Calculated properties

Q: What does r²SCAN+U give for F₆LuU [Fm-3m]?
A: The mean Bader basin volume V_Bader of Lu is 12.0 Å^3, the mean Bader basin volume V_Bader of U is 21.1 Å^3 and the mean Bader basin volume V_Bader of F is 18.3 Å^3.

Q: What does r²SCAN+U shifted to the HSE06 gap give for CCoO₃ [Pnma]?
A: The direct absorption onset at α = 1 μm⁻¹ is 4.83 eV, the calculated optical absorption onset relative to Eg is 0.08 eV, the direct absorption onset at α = 10 μm⁻¹ is 4.99 eV, the direct absorption coefficient at 589 nm is 0.00 per μm and the limiting efficiency of a 0.5-micrometre-thick solar cell based on the direct absorption spectrum is 0.0 %.

Task: estimate the DFT-r2SCAN result for Cu₅Si [P4/mmm].
Answer: lightness (L*) 86, CIE a* 0.00, CIELAB b* (+ yellow, − blue) 4 and C* (CIELAB color) 4

Q: What does DFT-r2SCAN give for As₂SSc₄Se [P2/m]?
A: The shear modulus μ is 61.6 GPa, the Young's modulus is 151 GPa, the Poisson's ratio ν is 0.23, the mass density is 4.61 g/cm^3, the bulk modulus −V(∂P/∂V) is 91.5 GPa and the AU is 0.44.

Q: What does DFT-r2SCAN give for Co₃RuTa₂ [P6₃/mmc]?
A: The g(EF) is 1.19 per eV per atom.

Q: What does DFT-r2SCAN give for O₅TeTh [C2/c]?
A: The mh* normal to the bc plane is 1.8 m0, the b-axis hole effective mass is 3.2 m0 and the mh* along c is 4.8 m0.

Task: estimate the DFT-r2SCAN result for Ga₅IrZr₃ [P-62m].
Answer: calculated band gap 0.00 eV

Q: What does DFT-r2SCAN give for NiPd₃ [Pmm2]?
A: The logarithmic volume derivative of the magnetic moment is 0.22 and the bulk modulus −V(∂P/∂V) is 175 GPa.

Task: estimate the r²SCAN+rVV10 result for InLa₄Te₃ [I4/mmm].
Answer: shear modulus μ 28.6 GPa, Young's modulus 73.3 GPa, Poisson's ratio ν 0.28, mass density 6.40 g/cm^3, bulk modulus −V(∂P/∂V) 55.5 GPa and AU 2.8

Q: What does r²SCAN+rVV10 give for Cs2HgTeBr6 [Fm-3m]?
A: The n(Te 5p) per atom summed over filled states is 3.2, the n(Br 4p) per atom summed over filled states is 5.5 and the band center ε_4p − EF of occupied Br states is -3.75 eV.

Task: estimate the DFT-HSE06 result for AmCu₂F₈Na [I422].
Answer: calculated band gap 3.25 eV

Task: estimate the r²SCAN+SOC result for O₃TiV [R-3].
Answer: V orbital moment for magnetization along the c axis -0.027 μ_B and local orbital moment on V for spin quantisation along the a axis -0.026 μ_B

Task: estimate the DFT-r2SCAN result for CoTi₃ [Cmcm].
Answer: resistivity–mean free path product along the worst axis 65.1 ×10⁻¹⁶ Ω m²

Task: estimate the DFT-r2SCAN result for Hf2ZrN [Pnna].
Answer: g(EF) 0.40 per eV per atom

Task: estimate the r²SCAN+rVV10 result for Ba3NdInS6 [R-3c].
Answer: ΔHf -2.13 eV/atom

Task: estimate the r²SCAN+rVV10 result for C24H16F4I2N2 [P-1].
Answer: ΔHf -0.14 eV/atom

Task: estimate the DFT-HSE06 result for CsI₄KSn [I4mm].
Answer: calculated band gap 1.22 eV

Task: estimate the r²SCAN+U+rVV10 result for Cl₉Cu₂Rb₃V [P-3m1].
Answer: n(Cl 3p) per atom summed over filled states 5.6 and band center ε_3p − EF of occupied Cl states -3.35 eV

Q: What does r²SCAN+rVV10 give for La₆SSe₅ [C2/m]?
A: The La 5d partial density of states at the Fermi level per eV per La atom is 0.82, the La 4f partial density of states at the Fermi level per eV per La atom is 0.21, the Se 4p partial density of states at the Fermi level per eV per Se atom is 0.066 and the S 3p partial density of states at the Fermi level per eV per S atom is 0.056.

Task: estimate the r²SCAN+U result for AgCoF₆Ni [C2/c].
Answer: logarithmic volume derivative of the magnetic moment 0.06 and bulk modulus −V(∂P/∂V) 46.3 GPa

Task: estimate the DFT-r2SCAN result for Ba₂MnS₆Ta [Fm-3m].
Answer: Ba 5d partial density of states at the Fermi level per eV per Ba atom 0.034, Mn 3d partial density of states at the Fermi level per eV per Mn atom 0.39, Ta 5d partial density of states at the Fermi level per eV per Ta atom 0.084 and S 3p partial density of states at the Fermi level per eV per S atom 0.46

Task: estimate the r²SCAN+U result for F₈Mn₂Ti [C2/m].
Answer: shear modulus μ 25.6 GPa, Young's modulus 68.3 GPa, Poisson's ratio ν 0.33, mass density 3.87 g/cm^3, bulk modulus −V(∂P/∂V) 54.8 GPa and AU 3.6

Q: What does DFT-HSE06 give for K₃CmF₈ [I4/mmm]?
A: The calculated direct band gap is 1.16 eV and the calculated SOC-corrected band gap is 1.18 eV.

Q: What does DFT-r2SCAN give for Cu₁₁Ga₃ [Amm2]?
A: The mean Bader basin volume V_Bader of Cu is 11.8 Å^3 and the mean Bader basin volume V_Bader of Ga is 12.7 Å^3.

Task: estimate the DFT-r2SCAN result for MgO₁₂Sb₃Sr₄ [Im-3m].
Answer: D(EF) with spin-orbit interaction 0.07 per eV per atom

Q: What does DFT-r2SCAN give for Hf3Ti2In [Cmmm]?
A: The absolute local spin moment on Ti including SOC is 1.26 μ_B.

Task: estimate the GW (G₀W₀@r²SCAN) result for ordered MgTe₀.₅S₀.₅ [I-42d].
Answer: calculated direct band gap 4.28 eV, quasiparticle renormalization factor Z at the VBM 0.79, quasiparticle renormalization factor Z at the CBM 0.82, calculated SOC-corrected band gap 4.17 eV and calculated spin-orbit-corrected direct band-gap energy 4.17 eV

Task: estimate the DFT-r2SCAN result for BaMgSn [P4/nmm].
Answer: abs(CQ) for Mg 0.900 MHz, highest nuclear quadrupole resonance frequency of magnesium 0.270 MHz, Vzz at the Sn nucleus 3.42 ×10²¹ V/m² and electric field gradient asymmetry η at the tin nucleus 0.00

Q: What does DFT-r2SCAN give for FeHC₅O₄ [C2/m]?
A: The solar absorptance αs (opaque) is 86 %, the luminous transmittance of a 10 nm thick film is 90 %, the width of the hyperbolic region is 0.14 eV and the average interband ε₂ between 800 and 2500 nm is 2.5.

Task: estimate the DFT-r2SCAN result for Ca₃Ga₆Pt₅ [Pmmn].
Answer: n(Pt 5d) per atom summed over filled states 9.1, band center ε_5d − EF of occupied Pt states -3.55 eV, n(Ga 4s) per atom summed over filled states 1.3, band center ε_4s − EF of occupied Ga states -6.75 eV, n(Ga 4p) per atom summed over filled states 2.3 and band center ε_4p − EF of occupied Ga states -3.49 eV

Q: What does DFT-r2SCAN give for In₂LaMg₄ [P4₂/mnm]?
A: The n(La 5d) per atom summed over filled states is 2.3, the band center ε_5d − EF of occupied La states is -1.57 eV, the n(La 4f) per atom summed over filled states is 0.1, the band center ε_4f − EF of occupied La states is -1.12 eV, the n(In 5s) per atom summed over filled states is 1.5 and the band center ε_5s − EF of occupied In states is -5.78 eV.

Task: estimate the DFT-r2SCAN result for IrNi₄V [C2/m].
Answer: D(EF) with spin-orbit interaction 0.98 per eV per atom and cohesion energy calculated with SO coupling 5.05 eV/atom